SevenNet-l3i5 (machine-learned potential) run on Mn2BaGe2 in I4/mmm, (001)-plane biaxial strain: +1% (remark: doubtful: it relaxed to a cell whose proportions differ from the given one's by over 8%) finished: strain energy = 1.010 meV per atom, average in-plane stress (tensile positive) = 0.726 GPa
r2SCAN run on Tl2NaKCl8 in I-4, uniaxial strain ε = -3% along [100] finished: strain energy = 1.730 meV per atom, axial stress under uniaxial loading (tensile positive) = -0.591 GPa
r2SCAN run on TlKCl4 in I4_1/a, (100)-plane biaxial strain: +3% finished: strain energy = 2.659 meV per atom, average in-plane stress (tensile positive) = 0.530 GPa
MEAM (force field) run on Ni3W in P6_3/mmc, (11-20)-plane biaxial strain: +3.6% finished: strain energy = 42.85 meV per atom, average in-plane stress (tensile positive) = 16.34 GPa
PET-OMat-S (machine-learned potential) run on Mo3W2Nb3 in Immm, (001)-plane biaxial strain: -1% finished: strain energy = 3.629 meV per atom, average in-plane stress (tensile positive) = -3.525 GPa
PET-OMat-S (machine-learned potential) run on Mo6AlNb in P4/mmm, under biaxial strain of +4.5% in the (001) plane, other dimensions fixed finished: strain energy = 85.06 meV per atom, average in-plane stress (tensile positive) = 17.42 GPa
MACE-MPA-0 (machine-learned potential) run on rutile vanadium dioxide in P4_2/mnm, +0.75% shear, axes [110] and [001] finished: strain energy = 0.155 meV per atom, shear stress = 0.640 GPa
CHGNet 0.3.0 (machine-learned potential) run on GaSc2Sb in Cmcm, uniaxial strain ε = -3.6% along [001] finished: strain energy = 2.136 meV per atom, axial stress under uniaxial loading (tensile positive) = -0.826 GPa